Simulation summary

Calculations on Mg3Ag8Ga5 in Pm-3m with r2SCAN yield a density of 7.81 g/cm³, an energy above competing phases of 44 meV/atom, a cohesive energy of 2.69 eV/atom and a states at Fermi level of 0.21 per eV per atom.